{"formula": "doubly H-occupied O vacancy in low-density a-InGaZnO₄, ρ = 4.75 g cm⁻³", "case": "Fermi level at the conduction band minimum, against ½O2 and ½H2", "xc": "HISS", "remark": "a learned potential made the glass; not checked against measurements", "formation energy spread (1σ) over sites at charge +2 [eV]": 0.59, "formation energy spread (1σ) over sites at charge 0 [eV]": 0.57}
{"formula": "O vacancy with two H inside, in amorphous InGaZnO (cation ratio In:Ga:Zn = 5:1:6)", "case": "Fermi level at the conduction band minimum, against ½O2 and ½H2", "xc": "HISS", "remark": "a learned potential made the glass; not checked against measurements", "formation energy spread (1σ) over sites at charge +2 [eV]": 0.67}